| formula | space group | case | method | remark | result |
|---|---|---|---|---|---|
| LiIrSn4 | #140 | n-type carriers | r2SCAN+SOC | The undoped crystal's own electrons and holes change the coefficient by 10 μV/K or more up to 10²¹ per cm³ at 300 K, up to 10²¹ at 600 K and up to 10²¹ at 900 K, and the second set's often at heavier doping and lower temperature too. Those values hang on the overlap, and on giving electrons and holes the same relaxation time. HSE06 gives these bands no gap | 900 K Seebeck coefficient when doped to 1e+18 carriers per cubic centimeter -14 μV K⁻¹; 900 K Seebeck coefficient when doped to 1e+19 carriers per cubic centimeter -14 μV K⁻¹; 900 K Seebeck coefficient when doped to 1e+20 carriers per cubic centimeter -17 μV K⁻¹; 900 K Seebeck coefficient when doped to 1e+21 carriers per cubic centimeter -35 μV K⁻¹ |
| ZrPtGe | #62 | n-type carriers | HSE06+SOC | - | 900 K Seebeck coefficient when doped to 1e+18 carriers per cubic centimeter -24 μV K⁻¹; 900 K Seebeck coefficient when doped to 1e+19 carriers per cubic centimeter -25 μV K⁻¹; 900 K Seebeck coefficient when doped to 1e+20 carriers per cubic centimeter -37 μV K⁻¹; 900 K Seebeck coefficient when doped to 1e+21 carriers per cubic centimeter -62 μV K⁻¹ |
| Mg3HgS4 | #31 | n-type carriers | r2SCAN+SOC | - | 900 K Seebeck coefficient when doped to 1e+18 carriers per cubic centimeter -489 μV K⁻¹; 900 K Seebeck coefficient when doped to 1e+19 carriers per cubic centimeter -294 μV K⁻¹; 900 K Seebeck coefficient when doped to 1e+20 carriers per cubic centimeter -125 μV K⁻¹ |
| AgScP2S6 | #163 | n-type carriers | HSE06+SOC | - | 900 K Seebeck coefficient when doped to 1e+18 carriers per cubic centimeter -788 μV K⁻¹; 900 K Seebeck coefficient when doped to 1e+19 carriers per cubic centimeter -589 μV K⁻¹; 900 K Seebeck coefficient when doped to 1e+20 carriers per cubic centimeter -390 μV K⁻¹; 900 K Seebeck coefficient when doped to 1e+21 carriers per cubic centimeter -188 μV K⁻¹ |
| SrLa2O4 | #227 | n-type carriers | HSE06+SOC | - | 900 K Seebeck coefficient when doped to 1e+18 carriers per cubic centimeter -615 μV K⁻¹; 900 K Seebeck coefficient when doped to 1e+19 carriers per cubic centimeter -419 μV K⁻¹; 900 K Seebeck coefficient when doped to 1e+20 carriers per cubic centimeter -243 μV K⁻¹; 900 K Seebeck coefficient when doped to 1e+21 carriers per cubic centimeter -112 μV K⁻¹ |
| α-Sn | - | n-type carriers | HSE06+SOC | - | 900 K Seebeck coefficient when doped to 1e+18 carriers per cubic centimeter -124 μV K⁻¹; 900 K Seebeck coefficient when doped to 1e+19 carriers per cubic centimeter -150 μV K⁻¹; 900 K Seebeck coefficient when doped to 1e+20 carriers per cubic centimeter -161 μV K⁻¹ |
| PuBr3-type NdBr3 | - | p-type conduction | HSE06 | - | 900 K Seebeck coefficient when doped to 1e+18 carriers per cubic centimeter 691 μV K⁻¹; 900 K Seebeck coefficient when doped to 1e+19 carriers per cubic centimeter 493 μV K⁻¹; 900 K Seebeck coefficient when doped to 1e+20 carriers per cubic centimeter 299 μV K⁻¹; 900 K Seebeck coefficient when doped to 1e+21 carriers per cubic centimeter 135 μV K⁻¹ |
| BaSbF5 | #57 | p-type conduction | HSE06+SOC | - | 900 K Seebeck coefficient when doped to 1e+18 carriers per cubic centimeter 751 μV K⁻¹; 900 K Seebeck coefficient when doped to 1e+19 carriers per cubic centimeter 552 μV K⁻¹; 900 K Seebeck coefficient when doped to 1e+20 carriers per cubic centimeter 355 μV K⁻¹; 900 K Seebeck coefficient when doped to 1e+21 carriers per cubic centimeter 169 μV K⁻¹ |
| Y(SeO4)F | C2/m | electrons | r2SCAN+SOC | - | 900 K Seebeck coefficient when doped to 1e+18 carriers per cubic centimeter -719 μV K⁻¹; 900 K Seebeck coefficient when doped to 1e+19 carriers per cubic centimeter -521 μV K⁻¹; 900 K Seebeck coefficient when doped to 1e+20 carriers per cubic centimeter -327 μV K⁻¹; 900 K Seebeck coefficient when doped to 1e+21 carriers per cubic centimeter -149 μV K⁻¹ |
| α-Li3BN2 | - | p-type conduction | HSE06+SOC | - | 900 K Seebeck coefficient when doped to 1e+18 carriers per cubic centimeter 781 μV K⁻¹; 900 K Seebeck coefficient when doped to 1e+19 carriers per cubic centimeter 583 μV K⁻¹; 900 K Seebeck coefficient when doped to 1e+20 carriers per cubic centimeter 385 μV K⁻¹; 900 K Seebeck coefficient when doped to 1e+21 carriers per cubic centimeter 190 μV K⁻¹ |
| C4H6FKN2O6S | #2 | p-type conduction | HSE06+SOC | The holes are so heavy that they may hop rather than move in bands, which the calculation assumes | 900 K Seebeck coefficient when doped to 1e+18 carriers per cubic centimeter 771 μV K⁻¹; 900 K Seebeck coefficient when doped to 1e+19 carriers per cubic centimeter 572 μV K⁻¹; 900 K Seebeck coefficient when doped to 1e+20 carriers per cubic centimeter 373 μV K⁻¹; 900 K Seebeck coefficient when doped to 1e+21 carriers per cubic centimeter 168 μV K⁻¹ |
| c-Na3PSe4 | - | n-type carriers | HSE06+SOC | - | 900 K Seebeck coefficient when doped to 1e+18 carriers per cubic centimeter -549 μV K⁻¹; 900 K Seebeck coefficient when doped to 1e+19 carriers per cubic centimeter -353 μV K⁻¹; 900 K Seebeck coefficient when doped to 1e+20 carriers per cubic centimeter -168 μV K⁻¹ |
| SrC2-I | - | p-type conduction | HSE06+SOC | - | 900 K Seebeck coefficient when doped to 1e+18 carriers per cubic centimeter 851 μV K⁻¹; 900 K Seebeck coefficient when doped to 1e+19 carriers per cubic centimeter 653 μV K⁻¹; 900 K Seebeck coefficient when doped to 1e+20 carriers per cubic centimeter 455 μV K⁻¹; 900 K Seebeck coefficient when doped to 1e+21 carriers per cubic centimeter 261 μV K⁻¹ |
| Cu2CdIn2Se5 | #8 | p-type conduction | r2SCAN+SOC | The undoped crystal's own electrons and holes change the coefficient by 10 μV/K or more up to 10¹⁹ per cm³ at 300 K, up to 10²⁰ at 600 K and up to 10²⁰ at 900 K, and the second set's often at heavier doping and lower temperature too. Those values, of which some even have their sign reversed, hang on the gap, and on giving electrons and holes the same relaxation time. r2SCAN can close a real gap. HSE06 gives these bands a gap of 0.58 eV | 900 K Seebeck coefficient when doped to 1e+18 carriers per cubic centimeter -54 μV K⁻¹; 900 K Seebeck coefficient when doped to 1e+19 carriers per cubic centimeter -32 μV K⁻¹; 900 K Seebeck coefficient when doped to 1e+20 carriers per cubic centimeter 132 μV K⁻¹; 900 K Seebeck coefficient when doped to 1e+21 carriers per cubic centimeter 116 μV K⁻¹ |
| Li3Ba2NbN4 | #15 | n-type carriers | r2SCAN+SOC | - | 900 K Seebeck coefficient when doped to 1e+18 carriers per cubic centimeter -782 μV K⁻¹; 900 K Seebeck coefficient when doped to 1e+19 carriers per cubic centimeter -584 μV K⁻¹; 900 K Seebeck coefficient when doped to 1e+20 carriers per cubic centimeter -385 μV K⁻¹; 900 K Seebeck coefficient when doped to 1e+21 carriers per cubic centimeter -187 μV K⁻¹ |
| monazite-type CaSO4 | #14 | p-type conduction | HSE06+SOC | The holes are so heavy that they may hop rather than move in bands, which the calculation assumes | 900 K Seebeck coefficient when doped to 1e+18 carriers per cubic centimeter 836 μV K⁻¹; 900 K Seebeck coefficient when doped to 1e+19 carriers per cubic centimeter 638 μV K⁻¹; 900 K Seebeck coefficient when doped to 1e+20 carriers per cubic centimeter 440 μV K⁻¹; 900 K Seebeck coefficient when doped to 1e+21 carriers per cubic centimeter 241 μV K⁻¹ |
| Zn(NH3)CO3 | #33 | n-type carriers | r2SCAN+SOC | - | 900 K Seebeck coefficient when doped to 1e+18 carriers per cubic centimeter -574 μV K⁻¹; 900 K Seebeck coefficient when doped to 1e+19 carriers per cubic centimeter -377 μV K⁻¹; 900 K Seebeck coefficient when doped to 1e+20 carriers per cubic centimeter -190 μV K⁻¹ |
| Sr6SeS5 | #12 | p-type conduction | r2SCAN+SOC | - | 900 K Seebeck coefficient when doped to 1e+18 carriers per cubic centimeter 712 μV K⁻¹; 900 K Seebeck coefficient when doped to 1e+19 carriers per cubic centimeter 514 μV K⁻¹; 900 K Seebeck coefficient when doped to 1e+20 carriers per cubic centimeter 320 μV K⁻¹; 900 K Seebeck coefficient when doped to 1e+21 carriers per cubic centimeter 148 μV K⁻¹ |
| IrS2 | #62 | p-type conduction | r2SCAN+SOC | The undoped crystal's own electrons and holes change the coefficient by 10 μV/K or more up to 10¹⁸ per cm³ at 600 K and up to 10²⁰ at 900 K, and the second set's often at heavier doping and lower temperature too. Those values hang on the gap, and on giving electrons and holes the same relaxation time. r2SCAN usually makes a gap too narrow. HSE06 gives these bands a gap of 1.11 eV | 900 K Seebeck coefficient when doped to 1e+18 carriers per cubic centimeter 117 μV K⁻¹; 900 K Seebeck coefficient when doped to 1e+19 carriers per cubic centimeter 232 μV K⁻¹; 900 K Seebeck coefficient when doped to 1e+20 carriers per cubic centimeter 338 μV K⁻¹; 900 K Seebeck coefficient when doped to 1e+21 carriers per cubic centimeter 158 μV K⁻¹ |
| CaIr2B2 | #70 | p-type conduction | HSE06+SOC | - | 900 K Seebeck coefficient when doped to 1e+18 carriers per cubic centimeter 21 μV K⁻¹; 900 K Seebeck coefficient when doped to 1e+19 carriers per cubic centimeter 21 μV K⁻¹; 900 K Seebeck coefficient when doped to 1e+20 carriers per cubic centimeter 23 μV K⁻¹; 900 K Seebeck coefficient when doped to 1e+21 carriers per cubic centimeter 35 μV K⁻¹ |
| C16H24AgKN4O12 | I4/m | holes | r2SCAN+SOC | The holes are so heavy that they may hop rather than move in bands, which the calculation assumes | 900 K Seebeck coefficient when doped to 1e+18 carriers per cubic centimeter 780 μV K⁻¹; 900 K Seebeck coefficient when doped to 1e+19 carriers per cubic centimeter 582 μV K⁻¹; 900 K Seebeck coefficient when doped to 1e+20 carriers per cubic centimeter 383 μV K⁻¹; 900 K Seebeck coefficient when doped to 1e+21 carriers per cubic centimeter 190 μV K⁻¹ |
| Na4B2O5 | #15 | p-type conduction | HSE06+SOC | The holes are so heavy that they may hop rather than move in bands, which the calculation assumes | 900 K Seebeck coefficient when doped to 1e+18 carriers per cubic centimeter 877 μV K⁻¹; 900 K Seebeck coefficient when doped to 1e+19 carriers per cubic centimeter 679 μV K⁻¹; 900 K Seebeck coefficient when doped to 1e+20 carriers per cubic centimeter 480 μV K⁻¹; 900 K Seebeck coefficient when doped to 1e+21 carriers per cubic centimeter 280 μV K⁻¹ |
| BiZnF5 | #15 | n-type carriers | HSE06+SOC | - | 900 K Seebeck coefficient when doped to 1e+18 carriers per cubic centimeter -717 μV K⁻¹; 900 K Seebeck coefficient when doped to 1e+19 carriers per cubic centimeter -518 μV K⁻¹; 900 K Seebeck coefficient when doped to 1e+20 carriers per cubic centimeter -321 μV K⁻¹; 900 K Seebeck coefficient when doped to 1e+21 carriers per cubic centimeter -132 μV K⁻¹ |
| Mg2CdTeSe2 | #36 | n-type carriers | HSE06+SOC | - | 900 K Seebeck coefficient when doped to 1e+18 carriers per cubic centimeter -420 μV K⁻¹; 900 K Seebeck coefficient when doped to 1e+19 carriers per cubic centimeter -229 μV K⁻¹; 900 K Seebeck coefficient when doped to 1e+20 carriers per cubic centimeter -81 μV K⁻¹ |
| Ba3(BO3)2 | #167 | p-type conduction | r2SCAN+SOC | The holes are so heavy that they may hop rather than move in bands, which the calculation assumes | 900 K Seebeck coefficient when doped to 1e+18 carriers per cubic centimeter 925 μV K⁻¹; 900 K Seebeck coefficient when doped to 1e+19 carriers per cubic centimeter 726 μV K⁻¹; 900 K Seebeck coefficient when doped to 1e+20 carriers per cubic centimeter 528 μV K⁻¹; 900 K Seebeck coefficient when doped to 1e+21 carriers per cubic centimeter 327 μV K⁻¹ |
| ZnInGaSe2S2 | #1 | p-type conduction | HSE06+SOC | - | 900 K Seebeck coefficient when doped to 1e+18 carriers per cubic centimeter 736 μV K⁻¹; 900 K Seebeck coefficient when doped to 1e+19 carriers per cubic centimeter 538 μV K⁻¹; 900 K Seebeck coefficient when doped to 1e+20 carriers per cubic centimeter 343 μV K⁻¹; 900 K Seebeck coefficient when doped to 1e+21 carriers per cubic centimeter 167 μV K⁻¹ |
| MgBe2N2 | #164 | n-type carriers | HSE06+SOC | - | 900 K Seebeck coefficient when doped to 1e+18 carriers per cubic centimeter -695 μV K⁻¹; 900 K Seebeck coefficient when doped to 1e+19 carriers per cubic centimeter -497 μV K⁻¹; 900 K Seebeck coefficient when doped to 1e+20 carriers per cubic centimeter -300 μV K⁻¹; 900 K Seebeck coefficient when doped to 1e+21 carriers per cubic centimeter -118 μV K⁻¹ |
| YAgMgTe3 | P21/m | electrons | r2SCAN+SOC | The undoped crystal's own electrons and holes change the coefficient by 10 μV/K or more up to 10¹⁹ per cm³ at 900 K, and the second set's often at heavier doping and lower temperature too. Those values hang on the gap, and on giving electrons and holes the same relaxation time. r2SCAN usually makes a gap too narrow. HSE06 gives these bands a gap of 0.89 eV | 900 K Seebeck coefficient when doped to 1e+18 carriers per cubic centimeter -289 μV K⁻¹; 900 K Seebeck coefficient when doped to 1e+19 carriers per cubic centimeter -333 μV K⁻¹; 900 K Seebeck coefficient when doped to 1e+20 carriers per cubic centimeter -156 μV K⁻¹ |
| GaAl2N3 | Cc | electrons | r2SCAN+SOC | - | 900 K Seebeck coefficient when doped to 1e+18 carriers per cubic centimeter -608 μV K⁻¹; 900 K Seebeck coefficient when doped to 1e+19 carriers per cubic centimeter -412 μV K⁻¹; 900 K Seebeck coefficient when doped to 1e+20 carriers per cubic centimeter -229 μV K⁻¹; 900 K Seebeck coefficient when doped to 1e+21 carriers per cubic centimeter -85 μV K⁻¹ |
| Ru3Al2Si3 | #2 | p-type conduction | HSE06+SOC | - | 900 K Seebeck coefficient when doped to 1e+18 carriers per cubic centimeter 346 μV K⁻¹; 900 K Seebeck coefficient when doped to 1e+19 carriers per cubic centimeter 364 μV K⁻¹; 900 K Seebeck coefficient when doped to 1e+20 carriers per cubic centimeter 212 μV K⁻¹; 900 K Seebeck coefficient when doped to 1e+21 carriers per cubic centimeter 77 μV K⁻¹ |
| BaSr4S5 | #71 | n-type carriers | r2SCAN+SOC | - | 900 K Seebeck coefficient when doped to 1e+18 carriers per cubic centimeter -640 μV K⁻¹; 900 K Seebeck coefficient when doped to 1e+19 carriers per cubic centimeter -443 μV K⁻¹; 900 K Seebeck coefficient when doped to 1e+20 carriers per cubic centimeter -250 μV K⁻¹; 900 K Seebeck coefficient when doped to 1e+21 carriers per cubic centimeter -91 μV K⁻¹ |
| La2GeI2 | P-3m1 | holes | r2SCAN+SOC | The undoped crystal's own electrons and holes change the coefficient by 10 μV/K or more up to 10¹⁹ per cm³ at 600 K and up to 10²⁰ at 900 K, and the second set's often at heavier doping and lower temperature too. Those values, of which some even have their sign reversed, hang on the gap, and on giving electrons and holes the same relaxation time. r2SCAN usually makes a gap too narrow. HSE06 gives these bands a gap of 0.55 eV | 900 K Seebeck coefficient when doped to 1e+18 carriers per cubic centimeter -208 μV K⁻¹; 900 K Seebeck coefficient when doped to 1e+19 carriers per cubic centimeter -144 μV K⁻¹; 900 K Seebeck coefficient when doped to 1e+20 carriers per cubic centimeter 280 μV K⁻¹; 900 K Seebeck coefficient when doped to 1e+21 carriers per cubic centimeter 193 μV K⁻¹ |